Simulation summary

crystal  symmetry  case  method  result
Sc2GaP  R-3m  -  GGA-PBEsol  bulk modulus 79 GPa
GaAl3N3As  P3m1  ε_biax = -0.8% in the (0001) plane  r²SCAN  computed VBM–CBM gap 0.00 eV